Relaxed structures from a DFT study of Se on As's site at the Ga core of the 90° Shockley partial in GaAs (F-43m)

They can include metastable forms and reference structures, such as a clean host or a free molecule. Learned potentials proposed many of the starting structures, and made any amorphous part.

The defect in the dipole's cell (As287Ga288Se, charge +1), relaxed in r2SCAN:
576
Lattice="19.6274 -19.6999 0.0151 21.968 19.6999 -0.0305 0 0 16.0337" pbc="T T T"
Ga 22.722 -15.996 0.009
As 15.679 -13.531 0.01
As 22.622 -13.539 0.007
Ga 18.001 -12.71 0.011
As 10.979 -10.253 0.021
As 17.969 -10.249 0.008
Ga 20.29 -9.437 0.006
As 20.325 -6.976 0.005
As 27.2 -6.992 -0.001
Ga 22.643 -6.155 0.002
Ga 29.504 -6.204 0.018
Ga 8.592 -6.119 0.014
Ga 15.698 -6.147 0.004
As 8.496 -3.662 0.015
As 22.766 -3.693 0
As 29.561 -3.746 0.012
Ga 3.807 -2.864 0.014
Ga 18.198 -2.873 0.007
Ga 25.086 -2.864 -0.007
Ga 1.103 0.417 0.021
As 35.445 2.826 0.003
As 21.147 2.877 -0.006
Ga 23.481 3.713 -0.007
Ga 37.757 3.711 -0.013
As 30.602 6.105 0.03
As 16.711 6.195 0.002
As 23.585 6.167 -0.003
Ga 19.008 6.997 -0.005
Ga 25.915 6.979 0.001
Ga 32.939 6.957 -0.001
As 12.132 9.409 -0.014
As 19.024 9.441 0.001
As 25.947 9.439 -0.002
Ga 14.428 10.205 0.024
Ga 21.321 10.268 -0.007
Ga 28.273 10.261 0.01
As 21.28 12.722 -0.01
As 28.244 12.726 -0.007
Ga 16.686 13.464 -0.01
Ga 23.582 13.545 -0.013
As 23.471 16 -0.022
Ga 18.847 16.799 -0.021
As 3.445 -0.414 0.077
Ga 7.906 0.403 0.056
Ga 30.589 3.62 0.085
As 14.402 12.643 0.068
Ga 31.871 -3.018 0.215
Ga 13.835 0.63 0.203
As 32.428 -0.628 0.724
Ga 11.624 0.602 1.322
As 34.721 -0.617 1.741
Ga 12.171 -6.074 1.944
As 12.205 -3.581 1.851
As 28.791 -0.477 1.948
Ga 24.334 0.43 1.931
As 10.974 2.929 1.889
Ga 8.701 7.009 1.943
As 16.981 -16.816 2.011
Ga 19.286 -15.984 2.015
As 19.169 -13.532 2.012
As 26.045 -13.508 1.988
Ga 14.472 -12.747 2.016
Ga 21.476 -12.716 2.009
As 14.465 -10.264 2.009
As 21.439 -10.26 2.007
As 28.305 -10.261 1.987
Ga 30.613 -9.511 2
Ga 9.815 -9.394 2.03
Ga 16.8 -9.438 2.014
Ga 23.741 -9.435 2.006
As 30.604 -7.084 2.007
As 16.841 -6.966 2.019
As 23.769 -6.983 2.005
As 9.821 -6.901 2.016
Ga 19.18 -6.159 2.012
Ga 26.074 -6.177 2
As 5.022 -3.669 2.026
As 19.312 -3.696 2.017
As 26.166 -3.719 1.998
Ga 35.104 -3.037 2.008
Ga 14.646 -2.935 1.987
Ga 21.651 -2.858 2.002
Ga 28.47 -2.934 2.012
As 21.976 -0.409 1.984
Ga 39.27 0.431 1.971
Ga 17.599 0.469 2.032
As 4.238 2.872 1.998
As 17.72 2.909 2.003
As 24.641 2.876 1.986
Ga 34.156 3.573 2.008
Ga 20.04 3.715 2.003
Ga 27.014 3.673 1.997
Ga 6.491 3.752 1.96
Ga 13.211 3.824 1.956
As 27.09 6.141 2
As 34.101 6.074 1.995
As 13.271 6.238 1.999
As 20.131 6.165 2.002
Ga 29.438 6.944 2.04
Ga 15.574 6.988 2.008
Ga 22.442 6.994 2.002
As 15.581 9.421 2.025
As 22.473 9.45 2
As 29.461 9.431 2.014
Ga 17.87 10.242 2.007
Ga 24.788 10.274 2.001
As 17.83 12.689 2.006
As 24.76 12.734 1.995
Ga 20.115 13.525 1.995
Ga 27.077 13.57 2.001
As 20.003 15.978 1.983
Ga 22.282 16.817 1.98
As 21.956 19.274 1.985
Ga 32.888 -6.305 2.115
Ga 7.34 -2.79 2.061
Se 15.237 -0.416 2.079
Ga 4.643 0.424 2.064
As 31.709 2.771 2.137
As 32.852 -3.873 2.239
As 7.031 -0.338 2.199
Ga 31.034 0.396 2.454
As 11.757 -0.379 3.628
Ga 11.175 -2.774 3.929
As 38.073 -0.43 3.913
Ga 27.647 0.406 3.902
Ga 35.691 0.415 3.879
As 14.293 2.876 3.945
Ga 9.859 3.8 3.925
As 9.847 6.23 3.938
As 20.439 -16.823 4.017
Ga 22.73 -15.994 4.02
As 15.676 -13.543 4.015
As 22.618 -13.544 4.014
Ga 17.999 -12.719 4.014
Ga 24.908 -12.723 4.007
As 10.98 -10.263 4.027
As 17.971 -10.259 4.013
As 24.864 -10.277 4.007
Ga 27.159 -9.481 3.997
Ga 13.303 -9.395 4.006
Ga 20.291 -9.444 4.011
As 20.328 -6.985 4.011
As 27.157 -7.047 4.005
As 13.319 -6.903 3.985
Ga 29.466 -6.337 4.011
Ga 22.642 -6.156 4.007
Ga 15.675 -6.121 4.018
Ga 8.669 -6.006 4.029
As 29.458 -3.922 4.001
As 36.234 -3.769 4.031
As 22.762 -3.699 4.004
As 15.78 -3.64 4.045
As 8.692 -3.496 4.031
Ga 3.782 -2.876 4.019
Ga 18.17 -2.854 4.013
Ga 25.077 -2.876 3.998
As 3.442 -0.422 4.017
As 25.348 -0.423 3.972
Ga 1.124 0.422 3.994
Ga 20.883 0.43 4.019
As 28.15 2.829 4.024
As 21.16 2.879 4.004
As 35.415 2.857 3.996
As 7.577 2.994 3.988
Ga 16.59 3.696 4.017
Ga 23.495 3.709 3.995
Ga 37.754 3.699 3.978
As 16.681 6.146 4.012
As 23.599 6.169 4
Ga 32.941 6.943 4.008
Ga 12.135 7.015 4.002
Ga 18.984 6.967 4.007
Ga 25.93 6.991 4.001
As 12.128 9.441 4.008
As 19.011 9.417 4.007
As 25.97 9.46 4
Ga 14.437 10.194 4.037
Ga 21.309 10.254 4.005
Ga 28.301 10.301 4.01
As 21.27 12.708 4
As 28.304 12.786 3.999
Ga 16.686 13.481 4.018
Ga 23.571 13.534 3.996
As 23.454 15.988 3.986
Ga 18.849 16.818 3.98
As 18.521 -0.407 4.084
Ga 14.001 0.432 4.117
Ga 30.572 3.612 4.132
As 30.597 6.098 4.073
As 14.421 12.622 4.078
Ga 31.667 -3.046 4.243
Ga 8.069 0.605 4.283
As 31.152 -0.641 4.771
Ga 10.307 0.6 5.331
As 28.849 -0.625 5.762
As 34.775 -0.481 5.927
Ga 39.248 0.42 5.928
As 10.944 2.921 5.904
As 16.959 -16.824 6.016
Ga 19.271 -15.996 6.02
As 19.16 -13.54 6.022
As 26.044 -13.506 6.024
Ga 14.508 -12.704 6.019
Ga 21.468 -12.724 6.02
As 21.43 -10.267 6.018
As 28.308 -10.263 6
As 14.484 -10.235 6.007
Ga 30.608 -9.487 6.029
Ga 9.816 -9.396 6.031
Ga 16.814 -9.424 6.014
Ga 23.732 -9.446 6.01
As 30.602 -7.057 6.038
As 16.852 -6.961 6.01
As 23.754 -6.995 6.013
As 9.824 -6.904 6.03
Ga 19.187 -6.153 6.012
Ga 26.059 -6.206 6.01
Ga 12.17 -6.062 6.012
As 26.126 -3.759 6.011
As 4.997 -3.699 6.014
As 19.315 -3.695 6.01
As 12.222 -3.572 6.015
Ga 28.425 -3.029 5.986
Ga 21.654 -2.863 6.008
Ga 35.077 -2.945 6.018
Ga 7.301 -2.81 6.018
As 21.985 -0.416 6.016
Ga 24.307 0.441 5.995
As 4.234 2.878 6.012
As 17.703 2.872 6.018
As 24.622 2.885 6.008
Ga 13.232 3.711 5.973
Ga 20.023 3.697 6.007
Ga 26.979 3.701 6.001
Ga 34.235 3.69 6.038
Ga 6.498 3.755 6.017
As 13.26 6.159 5.987
As 20.126 6.153 6.01
As 27.078 6.161 6.013
As 34.154 6.153 6.011
Ga 8.707 6.998 5.961
Ga 15.555 6.963 6.02
Ga 22.438 6.981 6.004
Ga 29.422 6.973 6.049
As 15.574 9.402 6.038
As 22.47 9.438 6.006
As 29.456 9.45 6.023
Ga 17.868 10.223 6.012
Ga 24.785 10.259 6.005
As 17.838 12.668 6.01
As 24.75 12.718 5.999
Ga 20.115 13.531 6.002
Ga 27.065 13.547 5.998
As 20.004 15.988 5.989
Ga 22.286 16.827 5.989
As 21.973 19.286 5.965
Ga 32.897 -6.293 6.092
Ga 14.626 -2.789 6.071
As 6.753 -0.4 6.092
Ga 4.469 0.415 6.053
Ga 17.333 0.434 6.083
As 32.865 -3.859 6.172
As 14.946 -0.341 6.211
As 31.908 2.824 6.152
Ga 32.549 0.442 6.46
As 10.2 -0.39 7.638
Ga 10.806 -2.776 7.921
As 25.504 -0.421 7.937
Ga 27.899 0.418 7.897
Ga 35.928 0.39 7.882
Ga 9.871 3.77 7.925
As 20.431 -16.824 8.026
Ga 22.722 -15.996 8.026
As 15.679 -13.531 8.027
As 22.622 -13.538 8.023
Ga 18 -12.708 8.027
Ga 24.905 -12.681 8.015
As 10.979 -10.253 8.039
As 17.967 -10.246 8.024
As 24.877 -10.237 8.016
Ga 13.312 -9.419 8.015
Ga 20.288 -9.434 8.022
Ga 27.181 -9.44 8.004
As 20.322 -6.973 8.023
As 27.2 -6.992 8.016
As 13.352 -6.945 7.993
Ga 22.64 -6.153 8.019
Ga 29.503 -6.204 8.035
Ga 8.592 -6.118 8.035
Ga 15.699 -6.143 8.019
As 36.226 -3.795 8.005
As 8.498 -3.661 8.035
As 15.83 -3.685 8.017
As 22.762 -3.691 8.017
As 29.56 -3.746 8.029
Ga 3.807 -2.864 8.031
Ga 18.189 -2.867 8.019
Ga 25.083 -2.863 8.009
As 18.538 -0.423 8.02
As 38.224 -0.436 7.965
Ga 1.104 0.418 8.037
Ga 20.858 0.428 8.002
As 35.445 2.827 8.02
As 7.63 2.878 7.998
As 21.146 2.875 8.014
As 28.186 2.857 7.982
As 14.365 3.001 8.007
Ga 23.478 3.712 8.01
Ga 37.757 3.711 8.004
Ga 16.644 3.759 8.022
As 30.602 6.105 8.047
As 9.841 6.202 7.959
As 16.713 6.191 8.022
As 23.584 6.166 8.014
Ga 12.138 6.976 7.99
Ga 19.007 6.997 8.016
Ga 25.914 6.979 8.018
Ga 32.939 6.958 8.017
As 12.133 9.407 8.002
As 19.024 9.441 8.019
As 25.947 9.439 8.015
Ga 14.428 10.205 8.042
Ga 21.321 10.268 8.01
Ga 28.272 10.262 8.027
As 21.28 12.722 8.007
As 28.244 12.725 8.011
Ga 16.686 13.464 8.007
Ga 23.582 13.546 8.004
As 23.471 16 7.994
Ga 18.847 16.799 7.996
As 3.447 -0.414 8.093
Ga 7.908 0.399 8.074
Ga 30.587 3.62 8.102
As 14.402 12.643 8.084
Ga 31.87 -3.018 8.232
Ga 13.885 0.625 8.298
As 32.427 -0.628 8.741
Ga 11.639 0.61 9.322
As 34.721 -0.617 9.758
As 12.237 -3.57 9.87
Ga 24.329 0.429 9.949
As 10.97 2.931 9.91
As 16.982 -16.815 10.028
Ga 19.286 -15.983 10.031
As 19.169 -13.53 10.029
As 26.045 -13.507 10.004
Ga 14.471 -12.745 10.033
Ga 21.475 -12.714 10.026
As 14.465 -10.262 10.026
As 21.438 -10.258 10.024
As 28.305 -10.26 10.004
Ga 30.614 -9.512 10.016
Ga 9.816 -9.39 10.047
Ga 16.8 -9.433 10.032
Ga 23.74 -9.434 10.023
As 30.604 -7.085 10.024
As 16.839 -6.964 10.037
As 23.767 -6.981 10.022
As 9.826 -6.898 10.034
Ga 19.176 -6.152 10.029
Ga 26.072 -6.176 10.017
Ga 12.174 -6.053 9.961
As 5.021 -3.669 10.043
As 19.304 -3.691 10.034
As 26.164 -3.719 10.014
Ga 35.103 -3.036 10.024
Ga 21.642 -2.856 10.019
Ga 28.468 -2.934 10.029
Ga 14.676 -2.809 9.997
As 28.787 -0.476 9.965
As 21.973 -0.409 10.001
Ga 17.502 0.417 10.048
Ga 39.271 0.432 9.987
As 4.237 2.872 10.015
As 17.721 2.872 10.02
As 24.64 2.875 10.003
Ga 34.155 3.574 10.025
Ga 20.024 3.705 10.02
Ga 27.012 3.672 10.014
Ga 6.491 3.753 9.976
Ga 13.21 3.822 9.983
As 27.089 6.141 10.017
As 34.101 6.074 10.012
As 13.271 6.238 10.017
As 20.131 6.158 10.019
Ga 8.702 7.009 9.959
Ga 15.574 6.989 10.026
Ga 22.439 6.992 10.019
As 15.581 9.422 10.041
As 22.473 9.448 10.017
As 29.462 9.432 10.031
Ga 17.871 10.243 10.024
Ga 24.787 10.274 10.017
As 17.831 12.689 10.023
As 24.76 12.734 10.012
Ga 20.115 13.525 10.012
Ga 27.077 13.571 10.018
As 20.003 15.978 10
Ga 22.282 16.818 9.997
As 21.957 19.275 10.001
Ga 32.888 -6.304 10.131
Ga 7.34 -2.791 10.08
As 15.214 -0.4 10.08
Ga 4.646 0.425 10.081
Ga 29.437 6.945 10.057
As 7.031 -0.338 10.218
As 31.708 2.771 10.154
As 32.852 -3.873 10.256
Ga 31.032 0.396 10.47
As 11.755 -0.362 11.651
Ga 11.181 -2.751 11.926
As 38.074 -0.429 11.93
Ga 27.644 0.406 11.92
Ga 35.691 0.415 11.896
Ga 9.856 3.804 11.938
As 20.439 -16.822 12.034
Ga 22.73 -15.994 12.037
As 15.676 -13.542 12.032
As 22.618 -13.544 12.03
Ga 17.999 -12.717 12.032
Ga 24.908 -12.722 12.022
As 10.98 -10.262 12.043
As 17.97 -10.256 12.031
As 24.864 -10.276 12.023
Ga 27.159 -9.481 12.013
Ga 13.303 -9.39 12.022
Ga 20.289 -9.441 12.028
As 20.325 -6.981 12.028
As 27.157 -7.047 12.021
As 13.321 -6.9 11.999
Ga 29.466 -6.337 12.027
Ga 22.64 -6.154 12.024
Ga 15.676 -6.111 12.037
Ga 8.669 -6.002 12.043
As 29.458 -3.922 12.017
As 36.235 -3.768 12.048
As 22.758 -3.698 12.02
As 15.776 -3.643 12.046
As 8.695 -3.494 12.047
Ga 3.781 -2.876 12.035
Ga 25.074 -2.876 12.015
Ga 18.159 -2.848 12.035
As 3.443 -0.421 12.034
As 25.344 -0.422 11.991
Ga 1.125 0.423 12.011
Ga 20.877 0.426 12.038
As 28.149 2.829 12.041
As 14.288 2.872 11.971
As 21.16 2.876 12.018
As 35.415 2.858 12.012
As 7.574 2.998 12.005
Ga 16.581 3.692 12.012
Ga 23.492 3.708 12.011
Ga 37.754 3.7 11.994
As 16.683 6.143 12.026
As 9.846 6.233 11.956
As 23.598 6.168 12.016
Ga 32.94 6.944 12.025
Ga 12.135 7.016 12.017
Ga 18.983 6.966 12.02
Ga 25.929 6.991 12.018
As 12.128 9.442 12.025
As 19.011 9.417 12.023
As 25.97 9.46 12.017
Ga 21.309 10.254 12.021
Ga 28.301 10.302 12.026
As 21.271 12.708 12.016
As 28.304 12.786 12.015
Ga 16.687 13.482 12.035
Ga 23.571 13.534 12.013
As 23.453 15.988 12.003
Ga 18.849 16.819 11.996
As 18.528 -0.405 12.09
Ga 14.049 0.404 12.06
Ga 30.571 3.612 12.149
As 30.596 6.098 12.089
Ga 14.437 10.195 12.053
As 14.421 12.623 12.095
Ga 31.667 -3.046 12.259
Ga 8.065 0.61 12.304
As 31.151 -0.641 12.788
Ga 10.306 0.606 13.337
As 28.849 -0.625 13.778
As 34.775 -0.481 13.943
Ga 39.248 0.42 13.944
As 10.942 2.925 13.919
As 16.959 -16.824 14.033
Ga 19.271 -15.996 14.036
As 19.16 -13.54 14.038
As 26.043 -13.504 14.041
Ga 14.508 -12.703 14.036
Ga 21.468 -12.724 14.036
As 21.43 -10.267 14.034
As 28.307 -10.262 14.018
As 14.484 -10.234 14.022
Ga 30.608 -9.486 14.045
Ga 9.816 -9.396 14.046
Ga 16.814 -9.423 14.034
Ga 23.732 -9.446 14.026
As 16.851 -6.96 14.028
As 23.754 -6.995 14.029
As 9.824 -6.904 14.044
Ga 19.187 -6.153 14.032
Ga 26.059 -6.206 14.027
Ga 12.169 -6.059 14.022
As 26.126 -3.759 14.027
As 4.996 -3.699 14.031
As 19.314 -3.695 14.027
As 12.22 -3.569 14.018
Ga 28.425 -3.03 14.002
Ga 21.653 -2.863 14.028
Ga 35.077 -2.945 14.034
Ga 7.3 -2.811 14.028
As 21.985 -0.416 14.036
Ga 24.307 0.441 14.016
As 4.233 2.877 14.029
As 17.705 2.874 14.02
As 24.623 2.885 14.024
Ga 13.23 3.717 13.979
Ga 20.024 3.697 14.017
Ga 26.98 3.701 14.018
Ga 6.496 3.757 14.033
As 13.258 6.163 14.007
As 20.126 6.153 14.024
As 27.078 6.161 14.03
As 34.154 6.153 14.028
Ga 8.707 7 13.978
Ga 15.553 6.963 14.029
Ga 22.438 6.981 14.02
As 22.47 9.438 14.022
As 29.456 9.45 14.039
Ga 17.868 10.223 14.027
Ga 24.785 10.259 14.021
As 17.838 12.668 14.026
As 24.75 12.718 14.015
Ga 20.115 13.531 14.018
Ga 27.065 13.547 14.013
As 20.004 15.988 14.005
Ga 22.286 16.827 14.006
As 21.973 19.287 13.981
As 30.602 -7.056 14.055
Ga 32.897 -6.292 14.109
Ga 14.624 -2.788 14.062
As 6.751 -0.401 14.111
Ga 4.468 0.415 14.072
Ga 17.334 0.435 14.076
Ga 34.235 3.69 14.054
Ga 29.422 6.973 14.065
As 15.574 9.403 14.054
As 32.865 -3.858 14.189
As 14.946 -0.34 14.208
As 31.908 2.824 14.168
Ga 32.549 0.442 14.477
As 10.203 -0.383 15.653
Ga 10.798 -2.773 15.912
Ga 27.902 0.418 15.914
Ga 35.928 0.39 15.899
Ga 9.87 3.771 15.936
As 20.43 -16.824 16.043
Ga 24.904 -12.681 16.033
As 24.877 -10.238 16.033
Ga 13.313 -9.422 16.031
Ga 27.181 -9.44 16.021
As 13.351 -6.946 16.005
As 36.226 -3.795 16.021
As 15.83 -3.677 16.02
As 18.53 -0.425 16.025
As 25.508 -0.421 15.955
As 38.224 -0.437 15.981
Ga 20.864 0.431 16.021
As 7.629 2.88 16.014
As 28.187 2.857 15.999
As 14.372 3.004 16.02
Ga 16.651 3.766 16.015
As 9.84 6.203 15.977
Ga 12.136 6.98 16.007
